DFT results

Within transition-state theory on HSE06-D3(BJ)//r2SCAN+rVV10, the reaction O-H* + Mo(PhEt)2 → O-Mo(PhEt)(PhEt·H)* (Mo(PhEt)2 = bis(ethylbenzene)molybdenum) at a full inhibitor layer of aniline (bound by aniline + OH* → C6H6N* + H2O; 4.5 per nm²), less one molecule per cell, on amorphous Al2O3 with 7.2 OH per nm² (1.11 nm² cell, gas at 10 Pa) (remark: not checked against measurements; from a constrained structure, not a true saddle; one patch of a glass that a learned potential made; the final products' energy is unknown; the slab has a lower form; with estimated vibrations) is found to have a log10 of the net turnover frequency in s⁻¹ at 150 °C, neglecting competing reactions of -76.0, a log10 of the net turnover frequency in s⁻¹ at 250 °C, neglecting competing reactions of -61.9 and a log10 of the net turnover frequency in s⁻¹ at 350 °C, neglecting competing reactions of -52.3.

The reaction [C5H7O2]* + MoO2Cl2 → Cl* + [C5H7O2]MoO2Cl* at a full inhibitor layer of acetylacetone (enol) (bound by Hacac + OH* → C5H7O2* + H2O; 0.7 per nm²) on methylated amorphous SiO2 (a model of SiOCH), with 2.8 Si-CH3 and 1.4 OH per nm² (1.45 nm² cell, gas at 10 Pa) was studied in transition-state theory on optB88-vdW//r2SCAN+rVV10 (remark: not checked against measurements; from a constrained structure, not a true saddle; one patch of a glass that a learned potential made; the product can fall back, so it assumes a further step that takes 1 s; the slab may have a lower form; with estimated vibrations), where its log10 of the net turnover frequency in s⁻¹ at 250 °C, neglecting competing reactions equals -21.5, its log10 of the net turnover frequency in s⁻¹ at 400 °C, neglecting competing reactions equals -19.7 and its log10 of the net turnover frequency in s⁻¹ at 550 °C, neglecting competing reactions equals -18.5.

Within transition-state theory on ωB97M-V//r2SCAN+rVV10, the reaction O-H* + Hf(MeCp)2Me(OMe) → O-Hf(MeCp)2(OMe)* + CH4 (Hf(MeCp)2Me(OMe) = methoxo(methyl)bis(methylcyclopentadienyl)hafnium) at a full inhibitor layer of acetylacetone (enol) (bound by Hacac + OH* → C5H7O2* + H2O; 3.3 per nm²) on a-HfO2 with a surface OH coverage of 6.7 per nm² (1.19 nm² cell, gas at 10 Pa) (remark: not checked against measurements; a higher saddle may lie on the way; a spectator ligand has slipped on or left its metal; a surface atom is drawn up, over an unknown barrier; an unconfirmed saddle; one patch of a glass that a learned potential made; the separated products may be too high; with estimated vibrations) is found to have a log10 of the net turnover frequency in s⁻¹ at 150 °C, neglecting competing reactions of -30.6, a log10 of the net turnover frequency in s⁻¹ at 250 °C, neglecting competing reactions of -25.7 and a log10 of the net turnover frequency in s⁻¹ at 350 °C, neglecting competing reactions of -22.3.

Within transition-state theory on optB88-vdW//r2SCAN+rVV10, the reaction MoCl5 → MoCl4* + Cl* at a full inhibitor layer of 2,2,6,6-tetramethyl-3,5-heptanedione (enol) (bound by Hthd → C11H19O2* + ½ H2; 1.3 per nm²), less one molecule per cell, on clean Mo(110) (1.54 nm² cell, gas at 10 Pa) (remark: not checked against measurements; an upper limit; its electronic state is in doubt; with estimated vibrations) is found to have a log10 of the net turnover frequency in s⁻¹ at 250 °C, neglecting competing reactions of 4.1, a log10 of the net turnover frequency in s⁻¹ at 400 °C, neglecting competing reactions of 4.1 and a log10 of the net turnover frequency in s⁻¹ at 550 °C, neglecting competing reactions of 4.0.

Within transition-state theory on rev-vdW-DF2//r2SCAN+rVV10, the reaction SiH2I2 → SiH2I* + I* at a full inhibitor layer of aniline (bound by aniline → C6H6N* + ½ H2; 2.0 per nm²), less one molecule per cell, on clean W(110) (1.48 nm² cell, gas at 10 Pa) (remark: not checked against measurements; an upper limit; other bonds change too; with estimated vibrations) is found to have a log10 of the net turnover frequency in s⁻¹ at 250 °C, neglecting competing reactions of 4.1, a log10 of the net turnover frequency in s⁻¹ at 400 °C, neglecting competing reactions of 4.1 and a log10 of the net turnover frequency in s⁻¹ at 550 °C, neglecting competing reactions of 4.0.

The reaction Ru(tmm)(CO)3 → Ru(tmm)(CO)2* + CO* (Ru(tmm)(CO)3 = tricarbonyl(trimethylenemethane)ruthenium) at a full inhibitor layer of hexanethiol (bound by HexSH → C6H13S* + ½ H2; 5.6 per nm²) on pristine TiN(100) (1.78 nm² cell, gas at 10 Pa) was studied in transition-state theory on optB88-vdW//r2SCAN+rVV10 (remark: not checked against measurements; from a constrained structure, not a true saddle; its electronic state is in doubt; other bonds change too; the final products' energy is unknown; with estimated vibrations), where its log10 of the net turnover frequency in s⁻¹ at 150 °C, neglecting competing reactions equals -84.7, its log10 of the net turnover frequency in s⁻¹ at 250 °C, neglecting competing reactions equals -68.9 and its log10 of the net turnover frequency in s⁻¹ at 350 °C, neglecting competing reactions equals -58.2.

The reaction Ru(dmbd)(CO)3 → Ru(dmbd)(CO)2* + CO (Ru(dmbd)(CO)3 = tricarbonyl(2,3-dimethylbutadiene)ruthenium) at a full inhibitor layer of acetic acid (bound by AcOH + NH2* → C2H3O2* + NH3; 4.3 per nm²), less one molecule per cell, on a-Si3N4 with 4.3 NH2/nm² and 4.3 NH/nm² (1.16 nm² cell, gas at 10 Pa) was studied in transition-state theory on rev-vdW-DF2//r2SCAN+rVV10 (remark: not checked against measurements; an unconfirmed saddle; its edge-sharing tetrahedra may be unusually reactive; one patch of a glass that a learned potential made; the separated products may be too high; the slab has a lower form; with estimated vibrations), where its log10 of the net turnover frequency in s⁻¹ at 150 °C, neglecting competing reactions equals -17.8, its log10 of the net turnover frequency in s⁻¹ at 250 °C, neglecting competing reactions equals -14.5 and its log10 of the net turnover frequency in s⁻¹ at 350 °C, neglecting competing reactions equals -12.2.

Within transition-state theory on optB88-vdW//r2SCAN+rVV10, the reaction Ru(chd)(CO)3 → Ru(chd)(CO)2* + CO* (Ru(chd)(CO)3 = tricarbonyl(1,3-cyclohexadiene)ruthenium) at a full inhibitor layer of butanethiol (bound by BuSH → C4H9S* + ½ H2; 5.7 per nm²), less one molecule per cell, on clean Ru(0001) (1.57 nm² cell, gas at 10 Pa) (remark: not checked against measurements; from a constrained structure, not a true saddle; other bonds change too; the inhibitors move aside, over an unknown barrier; the top may be a constrained point on the way into the layer; with estimated vibrations) is found to have a log10 of the net turnover frequency in s⁻¹ at 150 °C, neglecting competing reactions of -13.6, a log10 of the net turnover frequency in s⁻¹ at 250 °C, neglecting competing reactions of -11.7 and a log10 of the net turnover frequency in s⁻¹ at 350 °C, neglecting competing reactions of -10.4.

The reaction [C4H9O3P]H* + MoO2Cl2 → [C4H9O3P]MoO2Cl* + HCl at a full inhibitor layer of butylphosphonic acid (bound by BuPO3H2 + OH* → PC4H10O3* + H2O; 4.7 per nm²) on a-Ta2O5 with a surface OH coverage of 4.7 per nm² (1.27 nm² cell, gas at 10 Pa) was studied in transition-state theory on optB88-vdW//r2SCAN+rVV10 (remark: not checked against measurements; one patch of a glass that a learned potential made; the slab has a lower form; with estimated vibrations), where its log10 of the net turnover frequency in s⁻¹ at 250 °C, neglecting competing reactions equals -5.7, its log10 of the net turnover frequency in s⁻¹ at 400 °C, neglecting competing reactions equals -4.4 and its log10 of the net turnover frequency in s⁻¹ at 550 °C, neglecting competing reactions equals -3.6.

The reaction HfCl4 → HfCl3* + Cl* at a full inhibitor layer of acetic acid (bound by AcOH → C2H3O2* + H*; 3.2 per nm²) on pristine C54-TiSi2(001) (1.57 nm² cell, gas at 10 Pa) was studied in transition-state theory on r2SCAN+rVV10 (remark: not checked against measurements; from a constrained structure, not a true saddle; the product can fall back, so it assumes a further step that takes 1 s; the slab has a lower form; with estimated vibrations), where its log10 of the net turnover frequency in s⁻¹ at 150 °C, neglecting competing reactions equals -2.9, its log10 of the net turnover frequency in s⁻¹ at 250 °C, neglecting competing reactions equals -2.4 and its log10 of the net turnover frequency in s⁻¹ at 350 °C, neglecting competing reactions equals -2.9.

The reaction O-H* + HfCl4 → O-HfCl3* + HCl at a full inhibitor layer of trimethoxy(propyl)silane (bound by Si(nPr)(OMe)3 + H* → SiC5H13O2* + CH4O; 2.0 per nm²), less one molecule per cell, on amorphous TiO2 with 4.1 OH per nm² (1.46 nm² cell, gas at 10 Pa) was studied in transition-state theory on r2SCAN+rVV10 (remark: not checked against measurements; an unconfirmed saddle; one patch of a glass that a learned potential made; with estimated vibrations), where its log10 of the net turnover frequency in s⁻¹ at 150 °C, neglecting competing reactions equals 2.9, its log10 of the net turnover frequency in s⁻¹ at 250 °C, neglecting competing reactions equals 4.1 and its log10 of the net turnover frequency in s⁻¹ at 350 °C, neglecting competing reactions equals 4.1.

Within transition-state theory on rev-vdW-DF2//r2SCAN+rVV10, the reaction Ru(EtCp)2 → C14H17Ru* + H* (by C-H scission; Ru(EtCp)2 = bis(ethylcyclopentadienyl)ruthenium) at a full inhibitor layer of butanethiol (bound by BuSH → C4H9S* + ½ H2; 6.1 per nm²) on clean Cu(111) (1.48 nm² cell, gas at 10 Pa) (remark: not checked against measurements; a surface atom is drawn up, over an unknown barrier; from a constrained structure, not a true saddle; the final products' energy is unknown; with estimated vibrations) is found to have a log10 of the net turnover frequency in s⁻¹ at 150 °C, neglecting competing reactions of -34.5, a log10 of the net turnover frequency in s⁻¹ at 250 °C, neglecting competing reactions of -28.0 and a log10 of the net turnover frequency in s⁻¹ at 350 °C, neglecting competing reactions of -23.6.